Calculated properties

Within r²SCAN+U, Sr2MnSn2O8 [C2/m] is found to have a density of 5.44 g/cm^3 and a decomposition energy ΔEd (compound minus competing phases) of 26 meV/atom.

Within PBEsol, Zr2Zn3Al [R-3m] is found to have a density of 6.86 g/cm^3, a decomposition energy ΔEd (compound minus competing phases) of -1 meV/atom and a Fermi-level density of states of 0.88 per eV per atom.

monoclinic lead selenide PbSe3 [P2_1/m] was studied in r²SCAN+rVV10, where its density equals 6.41 g/cm^3, its decomposition energy ΔEd (compound minus competing phases) equals 101 meV/atom and its atomisation energy per atom equals 3.04 eV/atom.

hexagonal platinum zinc boride Pt3ZnB [P-62m] was studied in r2SCAN, where its density equals 15.81 g/cm^3, its decomposition energy ΔEd (compound minus competing phases) equals 84 meV/atom, its atomisation energy per atom equals 5.28 eV/atom and its Fermi-level density of states equals 0.29 per eV per atom.

Within r²SCAN+rVV10, trigonal silver gallium aluminum oxide Ag2GaAlO4 [P-3m1] is found to have a density of 6.86 g/cm^3, a decomposition energy ΔEd (compound minus competing phases) of 9 meV/atom and an atomisation energy per atom of 4.88 eV/atom.

rhombohedral InSb2Te4 [R-3m] was studied in r²SCAN+rVV10, where its density equals 6.46 g/cm^3, its decomposition energy ΔEd (compound minus competing phases) equals 38 meV/atom, its atomisation energy per atom equals 2.77 eV/atom and its Fermi-level density of states equals 0.45 per eV per atom.

In experiments on PbO2 (P42/mnm), the density is 9.37 g/cm³ (298 K) and the cohesive energy is 3.34 eV per atom (heats of formation). Within r2SCAN, β-PbO2 [P42/mnm] is found to have a density of 9.39 g/cm^3, an atomisation energy per atom of 3.80 eV/atom and a Fermi-level density of states of 0.043 per eV per atom.

Within optB86b-vdW, WSeS [P-3m1] is found to have a density of 8.45 g/cm^3 and a decomposition energy ΔEd (compound minus competing phases) of 10 meV/atom.

Within r2SCAN, tetragonal manganese gallium silicide Mn5Ga2Si [I4/mmm] is found to have a density of 7.17 g/cm^3, a decomposition energy ΔEd (compound minus competing phases) of 48 meV/atom, an atomisation energy per atom of 3.53 eV/atom and a Fermi-level density of states of 0.44 per eV per atom.

tetragonal MgAs2O4 [P4_2/mbc] was studied in r2SCAN, where its density equals 4.04 g/cm^3, its decomposition energy ΔEd (compound minus competing phases) equals -29 meV/atom and its atomisation energy per atom equals 4.51 eV/atom.

trigonal titanium fluoride Ti36F [P-3m1] (NM calculation) was studied in r2SCAN, where its density equals 4.60 g/cm^3, its atomisation energy per atom equals 4.67 eV/atom and its Fermi-level density of states equals 0.817 per eV per atom.

Within r2SCAN, Ba2GeN [P21/c] is found to have a density of 4.90 g/cm^3, a decomposition energy ΔEd (compound minus competing phases) of 55 meV/atom and an atomisation energy per atom of 3.85 eV/atom.